Calculated properties

Q: What does B2GP-PLYP-D3(BJ)//ωB97X-D3(BJ) give for the gas-phase ion-pair formation e⁻ + SnH3(NHtBu) → SnH2(NHtBu)⁺ + H⁻ + e⁻ (remark: not checked against measurements)?
A: The thermochemical threshold energy at 0 K is 8.92 eV.

Q: What does HSE06 ΔSCF on r2SCAN+rVV10 geometries give for an Al atom (bonded to 3 H and N, and to O of the surface) of intact adsorbed AlH3(NEtMe2) on α-cristobalite SiO2(101) with 4.9 single silanols per nm² (coverage 0.61 per nm²) (remark: its lab check passed, but had no case like this; its calibration, in a metal, may not carry over)?
A: The core-level Al 2p3/2 binding energy (from the vacuum level of the adsorbate-free surface, calibrated to one measured line) is 78.50 eV.

Task: estimate the RPBE//rev-vdW-DF2 result for SiHF₃* → SiF₃* + H* on Mo(111) (remark: it probably has a faster way to split; no saddle was found on the path; the top lies below the separated reactants or products).
Answer: energy of the proposed path's top relative to the gas-phase reactant 0.06 eV

Task: estimate the RPBE ΔSCF on r2SCAN+rVV10 geometries result for a C atom (in C8H22MoN4; bonded to 2 H and N, and to 3 W of the surface; one of 2 alike) of reacted Mo(NMe2)4 (split into C8H22MoN4 (on W) and 2 × H (on W)) on uncovered (110) face of tungsten (areal coverage of 0.88 per square nanometer) (remark: its lab check passed, but had no case like this; other products may be lower).
Answer: core-level C 1s binding energy (from the Fermi level, calibrated to one measured line) 285.12 eV